Formula	Space group	Functional	Result
In3Ga2ScN6	#25	r²SCAN	hole mass (harmonic mean over directions) 0.344 m_e; energy of mixing from Ga5ScN6 and In5ScN6 in the Pmm2 structure 24.20 meV/atom
MgAc2O4	I4/mmm	r2SCAN+D4	hole mass (harmonic mean over directions) 1.442 m_e